DFT results

Calculations on C12H10N2O4S in P-1 with r²SCAN+rVV10 yield a volume of 9.8 Å³/atom.